DFT results

Crystal  Symmetry  Case  Method  Volume [Å³/atom]
trigonal HfPtS4  P-3m1  under biaxial strain of -1% in the (0001) plane  optB88-vdW  20.6